The etch step (*N)2(*NH)SiF + HCl(g) → (*N)(*NH)SiClF + *NH (HCl breaking the Si-N back bond (to *N)) on β-Si3N4(0001) slab capped with 6.0 OH/nm² and 6.0 NH/nm² (A_cell = 1.50 nm²) was studied in r2SCAN+rVV10 (remark: one edge is a state of the slab's back; the surface is metastable, as it has a lower form), where its highest occupied level of the slab (before the step, relative to vacuum) equals -6.56 eV and its lowest unoccupied level of the slab (before the step, relative to vacuum) equals -1.94 eV. gaseous MoOCl2 (name: dichlorooxomolybdenum) was studied in binary-encounter-Bethe (BEB) theory on Hartree-Fock orbitals with an ωB97M-V threshold (remark: not checked against measurements; Hartree-Fock's electronic state may differ from DFT's), where its electron-impact ionization rate coefficient (Maxwellian electrons, kT = 2 eV) equals 1.6e-16 m³/s, its electron-impact ionization rate coefficient (Maxwellian electrons, kT = 3 eV) equals 1.6e-15 m³/s, its electron-impact ionization rate coefficient (Maxwellian electrons, kT = 5 eV) equals 1.2e-14 m³/s and its electron-impact ionization rate coefficient (Maxwellian electrons, kT = 10 eV) equals 7.1e-14 m³/s. Within B2GP-PLYP-D3(BJ)//ωB97X-D3(BJ), the gas-phase ion-pair formation e⁻ + RhCp(NCMe) → Rh(NCMe)⁺ (rearranged) + Cp⁻ + e⁻ (NCMe: acetonitrile) (remark: not checked against measurements) is found to have a thermochemical threshold energy at 0 K of 7.57 eV. Within scalar-relativistic PBE0, a single gas-phase pair of neutral As and Lu atoms (lowest-energy state found, with respect to the isolated atoms) (remark: not checked against measurements) is found to have an interaction energy (0.35 Å apart) of 8146.0 eV, an interaction energy (0.4 Å apart) of 5500.7 eV, an interaction energy (0.45 Å apart) of 3852.9 eV, an interaction energy (0.5 Å apart) of 2770.8 eV, an interaction energy (0.6 Å apart) of 1481.7 eV and an interaction energy (0.7 Å apart) of 812.8 eV. An O atom (bonded to 1 In and 3 Zn; 2.77 Å from the defect) at an O vacancy holding two H (charge 0; as two H on metals; the missing O was bonded to 2 In and 2 Zn; nearest metals Zn at 1.9 Å, In at 2.1 Å, In at 2.2 Å, Zn at 3.0 Å and Zn at 3.3 Å) in amorphous In-Zn oxide (In:Zn = 1:2) was studied in r2SCAN (remark: such values missed their lab check; a learned potential made the glass), where its quadrupole coupling C_Q of ¹⁷O equals 2.22 MHz and its field-gradient asymmetry η equals 0.86. Within harmonic transition-state theory on optB88-vdW//rev-vdW-DF2, the reaction O2* → 2 O* on N-terminated ε-TaN(10-11) (remark: the same calculation in rev-vdW-DF2 missed its lab check on barriers; probably too high; it probably has a faster way to split; no saddle, as the path falls straight to the products; a reactant or product has no intact minimum) is found to have a log10 of the backward rate constant in s⁻¹ (300 °C, per site at unit coverages) of -26.1. Within transition-state theory with Eckart tunneling on PBE0-D3(BJ)//ωB97X-D3(BJ), the homogeneous gas-phase protolytic reaction between MoO2I2 and HCl producing MoO2ClI and HI (remark: the same calculation in ωB97M-V missed its lab check on rates) is found to have a log10 of the rate constant in cm³ molecule⁻¹ s⁻¹ (100 °C, high-pressure limit) of -20.5, a log10 of the rate constant in cm³ molecule⁻¹ s⁻¹ (200 °C, high-pressure limit) of -18.9, a log10 of the rate constant in cm³ molecule⁻¹ s⁻¹ (300 °C, high-pressure limit) of -17.9 and a log10 of the rate constant in cm³ molecule⁻¹ s⁻¹ (400 °C, high-pressure limit) of -17.1. An interstitial Cl atom in rock-salt MgO was studied in HSE06 (remark: a lower state may be missing; the guest may have taken a host atom's site; a charge may not be stable; a further charge may be stable; this method missed its lab check), where its highest stable charge equals 1 e.